Calculated properties

Q: What does r²SCAN+rVV10 give for Mn(O2)F4 (P-1) (remark: has imaginary modes; without LO-TO splitting)?
A: The highest zone-center phonon is 1642 cm-1.